DFT results

formula, space group, system, method, remark, electron work function [eV]
Rh2WO6, "P42/mnm, no. 136", "(0 0 1) slab, film 4.5 angstroms in thickness", PBEsol, -, 5.0
Heusler ScAu2Al, -, "(1 1 0) slab, film 9.2 angstroms in thickness", r²SCAN, -, 4.1
NbRu5, "Cmmm, no. 65", "(1 0 0) slab, film 3.8 angstroms in thickness", r²SCAN, -, 4.4
V7Mo2, "C2/m, no. 12", "(1 0 0) slab, film 4.5 angstroms in thickness", HISS, -, 3.6
Ba2SrMg, "P4mm, no. 99", "(1 1 0) slab, film 12.0 angstroms in thickness", r²SCAN+SOC, -, 2.5
Ge4SSe2Te, -, "Br substituting for Se (site 1 of 2) in a sheet, 1 in 8", PBEsol, doubtful, 4.2
Hf5NbRu6, "Immm, no. 71", "(0 0 1) slab, film 20.3 angstroms in thickness", BEEF-vdW, -, 4.4
NiAu2Zn, -, "(110)-oriented film, approximately 8 Å thick, with Ag on the outermost Au sites", HSE06, -, 4.4